First-principles data

CaCN2 (calcium cyanamide) (space group R-3m) / r2SCAN+rVV10 / ΔEf -1.06 eV atom⁻¹ [expt.: formation enthalpy = -84 kcal/mol (298 K)]